Within ωB97M-V/C-PCM//B3LYP-D4, aqueous Ge-Si scission with OH⁻ as the etching species (GeH(SiH3)(OH)-SiH3 cluster for SiGe) (associative pathway, 3 additional explicit waters, etchant concentration 1 mol/L) (remark: this method missed its lab check) is found to have a reactant-complex free energy at 25 °C, referenced to the free reactants of 8.7 kJ/mol, a Gibbs energy of activation for TS1 measured from the separated reactants (Ge-O formation and H transfer, 25 °C) of 30.8 kJ/mol, a free-energy difference at 25 °C (first intermediate, an adduct, minus separated reactants) of 24.7 kJ/mol, a Gibbs energy of the Ge–Si cleavage transition state (TS2) at 25 °C measured from the reactants at infinite separation of 70.0 kJ/mol, a Gibbs free energy of the second intermediate (bond cleaved, new group on the central atom) relative to the separated reactants at 25 °C of 65.4 kJ/mol and a ΔG‡ for H transfer via TS3 measured from the separated reactants at 25 °C of 78.3 kJ/mol. Ir(111) with adsorbed AlF was studied in detailed balance with unit sticking on r2SCAN+rVV10//rev-vdW-DF2 (remark: the same calculation in rev-vdW-DF2 missed its lab check on binding energies), where its log10 of the desorption rate constant in s⁻¹ at 200 °C equals -26.1, its log10 of the desorption rate constant in s⁻¹ at 300 °C equals -18.8 and its log10 of the desorption rate constant in s⁻¹ at 400 °C equals -13.7. water attack on cluster-modeled GaAs (Ga(OH)2(H2O)-AsH2) with Ga-As bond rupture in aqueous solution (pure-water hydrolysis, 3 explicit water molecules added) was studied in LC-ωPBE-D3(BJ)/SMD//B3LYP-D4 (remark: this method missed its lab check; includes the metal's uptake of water; the metal may hold too few waters), where its reactant-complex free energy at 25 °C, referenced to the free reactants equals 0.3 kJ/mol, its Gibbs free energy of the first transition state (H transfer) relative to the separated reactants at 25 °C equals 61.0 kJ/mol, its G(intermediate) − G(separated reactants) at 25 °C (bond intact, no new metal-bound group other than water) equals 13.8 kJ/mol and its G(product complex) − G(separated reactants) at 25 °C equals -3.3 kJ/mol. Interstitial Zr in ZrSi2 (Cmcm) was studied in PBEsol + dilute-defect thermodynamics (remark: not checked against measurements; a host atom left its site as it relaxed), where its E_f,eff (low T, stoichiometric composition) equals 6.32 eV. gaseous WF5Cl was studied in PBE0-D3(BJ), where its μ equals 0.91 D, its HOMO energy level equals -10.59 eV, its computed frontier orbital energy gap equals 5.86 eV, its zero-point vibrational correction equals 35.2 kJ/mol, its standard molar entropy at 298 K equals 378 J/(mol K) and its harmonic ν̃ of the most intense IR band equals 708 cm^-1. the reaction 7/2 NiSi(s) + SiH3N(CH3)2(g) → 7/4 Ni2Si(s) + 1/4 Si3N4(s) + 2 SiC(s) + 9/2 H2(g) was studied in optB88-vdW//rev-vdW-DF2 (remark: not checked against measurements), where its reaction energy without zero-point or thermal corrections equals -1.69 eV, its thermodynamic driving force as ΔG of reaction at 200 °C, each gas at 1 bar equals -3.96 eV, its thermodynamic driving force as ΔG of reaction at 300 °C, each gas at 1 bar equals -4.29 eV and its thermodynamic driving force as ΔG of reaction at 400 °C, each gas at 1 bar equals -4.62 eV. Within DFT-r2SCAN, an O atom (bonded to 1 In and 3 Zn; 3.51 Å from the defect) at an O vacancy holding one H (charge -1; as H on metal; the missing O was bonded to 1 Ga and 3 Zn; nearest metals Zn at 2.0 Å, Ga at 2.0 Å, In at 2.1 Å, Zn at 2.8 Å and Ga at 2.9 Å) in amorphous InGaZnO4 (cooled at 3 K/ps) (remark: not checked against measurements; a learned potential made the glass; metals trap two of the electrons, and in HSE06 such forms are almost never as stable as charge +1; without the cell's charged background, about 0.2 eV higher per unit of positive charge; with the core hole its sign may differ) is found to have an initial-state oxygen 1s core-electron binding energy minus its mean value in the film without defects of 0.20 eV and an O 1s binding energy shift in the initial-state approximation, relative to the same atom without the defect of -0.13 eV. Within DFT-r2SCAN, Y on Al's site next to a vacancy of Al in wurtzite AlN (P63mc) (net spin 2 μB at charge +1 and 3 μB at charge 0, in a metastable form at charge +1) (remark: the same atoms are lower as another defect; may be a broken-symmetry spin state; the spin is unsure; such values missed their lab check) is found to have a reorganisation energy λ for q = +1, starting at the q = 0 equilibrium geometry of 0.46 eV, a S (q = +1, from the q = 0 geometry) of 10, an effective phonon energy at charge +1, +1/0 configuration coordinate of 31 meV, a reorganisation energy λ for q = 0, starting at the q = +1 equilibrium geometry of 0.52 eV, a S (q = 0, from the q = +1 geometry) of 12 and an effective phonon energy at charge 0, +1/0 configuration coordinate of 31 meV. Within ωB97M-V//r2SCAN+rVV10, the reaction InCH3(g) + H* → InH(CH3)* (insertion in a surface bond) at a surface P atom on H-covered GaP(001)-2×2 (one H on each dimer, 1.18 nm² cell) (remark: not checked against measurements) is found to have an E_a (relative to the adsorbed state) of 0.94 eV, a transition-state energy relative to the separated reactants of 0.31 eV, a barrier for the reverse reaction of 1.47 eV and an overall energy barrier (largest rise from any state to a later one) of 0.94 eV. Within HSE06+D3(BJ)//r2SCAN+rVV10, a 2-atom Ir cluster on Si(111), with one CH3 on each top Si atom (lowest form found, unreacted with the surface) (remark: the same calculation in r2SCAN+rVV10 missed its lab check; rests on an intact structure that is metastable against reacting with the surface) is found to have an E_bind per atom, free-atom reference (positive = stable) of 2.19 eV. initially clean NiAl(110) after adsorption of 1.1 N atoms per nm² (0.92 nm^2 surface supercell) was studied in rev-vdW-DF2//r2SCAN+rVV10 (remark: r2SCAN+rVV10 missed its lab check on level shifts), where its Φ equals 4.80 eV and its work function change relative to the unmodified surface equals -0.09 eV. an adlayer of atomic P on Ni/Si-terminated NiSi(111) (1.16 nm² cell) was studied in rev-vdW-DF2, where its work function at an adsorbate density of 7.8 nm⁻² equals 5.16 eV, its mean Bader charge per adsorbate at 7.8 per nm² equals -0.61 e, its work function at an adsorbate density of 10.4 nm⁻² equals 4.96 eV, its mean Bader charge per adsorbate at 10.4 per nm² equals -0.53 e, its work function at an adsorbate density of 13.0 nm⁻² equals 4.80 eV and its mean Bader charge per adsorbate at 13.0 per nm² equals -0.35 e.